Computed values

Crystal  Symmetry  Case  Method  Remark  Result
PtSbSe  No. 198  (001) facet, 9.5 Å thick layer  SOGGA  -  calculated E_gap 0.00 eV
intermetallic SrMg2Ir2  No. 139  (100) facet, 8.7 Å thick layer  PET-OMAD-S (machine-learned potential)  -  surface energy per unit area 1.16 J m⁻²
Ra2PbTeO6  Fm-3m  (110) surface, 9.2 Å film  GGA-PBEsol  -  conduction band minimum below the vacuum level 3.99 eV
Cr3C (chromium carbide)  No. 62  -  GGA-PBEsol  -  average volume per atom 9.4 Å3/atom
Ca3ZnO (calcium zinc oxide)  No. 166  point defect Al_{Zn}, 1 of 7 replaced  GGA-PBEsol  -  ΔE_sub -0.35 eV
Zr6NiGa2  P-62m  neutral Zr vacancy (14-fold site), 27-atom cell, from the pure elements  optB88-vdW  doubtful: it includes the strain energy of another functional's geometry  energy of formation 2.62 eV
intermetallic TiAuAl  No. 216  point defect Zr_{Ti}, 1 of 8 replaced  GGA-PBEsol  -  ΔE_sub -0.29 eV
intermetallic CaMg2Zn9  No. 12  (100) facet, 12.7 Å thick layer  optB88-vdW  -  workfunction 3.56 eV
intermetallic Nb4VIr5  No. 123  (110) facet, 8.0 Å thick layer  HSE  doubtful: it includes the strain energy of another functional's geometry  surface energy per unit area 3.16 J m⁻²
intermetallic Pt3AgCu8  No. 12  (001) facet, 6.4 Å thick layer  GGA-PBEsol  doubtful: the cells may differ in a second way, such as a distortion that only some of them made, so their differences needn't come from the stated change  surface energy per unit area 1.77 J m⁻²
Mn6CN2  No. 162  (11-20) facet, 9.4 Å thick layer  HSE  doubtful: it includes the strain energy of another functional's geometry  surface energy per unit area 1.19 J m⁻²
Ti4GaC2Se  No. 187  point defect Zr_{Ti} (site 2 of 2), 1 of 16 replaced  r²SCAN  -  ΔE_sub -0.03 eV
La2Ir2Pt2P3 (lanthanum iridium platinum phosphide)  No. 119  point defect As_{P} (5-fold site), 1 of 12 replaced  r²SCAN  -  cell length a 4.118 angstrom; cell parameter along the c axis 19.57 angstrom; mean dopant-site bond length (CN = 5) 2.553 angstrom; ΔV/V (per-atom volumes) 0.651 %
TiIr2Ga  P4/mmm  -  v2-sregTM  -  D(E) averaged from about 0.4 eV below to about 0.4 eV above E_F 0.502 states/eV per atom
Sc3Ru2Ir  -  (10-10) film, about 8 Å thick ({211} on the underlying cubic axes), with Co for the outermost Ir  GGA-PBEsol  -  calculated E_gap 0.00 eV
La2SnO (lanthanum tin oxide)  -  (001) surface slab, around 9 Å in thickness, indices relative to the ordered structure's axes, outermost La exchanged for Pr  GGA-PBEsol  -  D(E) averaged from about 0.2 eV below to about 0.2 eV above E_F 1.923 states/eV per atom; spin polarisation near the Fermi level 86.32 %; maximum local spin moment 1.951 Bohr magnetons